First-principles data

When C33H20 (I-4) is calculated with r²SCAN+rVV10, the mean Bader atomic volume of carbon is 12.2 Å³ and the mean Bader atomic volume of hydrogen is 6.5 Å³.
When Pd3Pt4Sn (Pmma) is calculated with r2SCAN, the mean Bader atomic volume of palladium is 14.5 Å³, the mean Bader atomic volume of platinum is 17.0 Å³ and the mean Bader atomic volume of tin is 13.8 Å³.
When Sc12Ni6Al (Im-3) is calculated with r2SCAN, the mean Bader atomic volume of scandium is 14.1 Å³, the mean Bader atomic volume of nickel is 24.1 Å³ and the mean Bader atomic volume of aluminum is 39.7 Å³.
We ran r²SCAN+rVV10 on AmSe2I2 (P-1) and found that its mean Bader atomic volume of americium is 20.7 Å³, its mean Bader atomic volume of selenium is 31.3 Å³ and its mean Bader atomic volume of iodine is 45.6 Å³.
When U5Ge4 (P6_3/mcm) is calculated with r2SCAN, the mean Bader atomic volume of uranium is 22.7 Å³ and the mean Bader atomic volume of germanium is 23.6 Å³.
We ran r2SCAN on L12 Ni3Si and found that its mean Bader atomic volume of nickel is 10.3 Å³ and its mean Bader atomic volume of silicon is 10.7 Å³.
We ran r2SCAN on YRu2Si2 (I4/mmm) and found that its mean Bader atomic volume of yttrium is 14.7 Å³, its mean Bader atomic volume of ruthenium is 19.8 Å³ and its mean Bader atomic volume of silicon is 14.2 Å³.
We ran r²SCAN+rVV10 on SbPO4 (Pnma) and found that its mean Bader atomic volume of antimony is 18.5 Å³, its mean Bader atomic volume of phosphorus is 2.8 Å³ and its mean Bader atomic volume of oxygen is 14.7 Å³.
We ran r²SCAN+rVV10 on C6H7Br4NTi (P2_1/c) and found that its mean Bader atomic volume of nitrogen is 12.1 Å³, its mean Bader atomic volume of hydrogen is 6.3 Å³, its mean Bader atomic volume of titanium is 9.4 Å³, its mean Bader atomic volume of carbon is 10.7 Å³ and its mean Bader atomic volume of bromine is 37.7 Å³.
When Y4ZnTe3 (Cmmm) is calculated with r²SCAN+rVV10, the mean Bader atomic volume of yttrium is 17.4 Å³, the mean Bader atomic volume of zinc is 34.7 Å³ and the mean Bader atomic volume of tellurium is 40.4 Å³.
We ran r2SCAN on Zr6Co5Cu (Immm) and found that its mean Bader atomic volume of zirconium is 14.6 Å³, its mean Bader atomic volume of cobalt is 18.9 Å³ and its mean Bader atomic volume of copper is 18.1 Å³.
When LiCu2O2 (Pnma) is calculated with r²SCAN+U, the mean Bader atomic volume of lithium is 3.0 Å³, the mean Bader atomic volume of copper is 11.6 Å³ and the mean Bader atomic volume of oxygen is 12.0 Å³.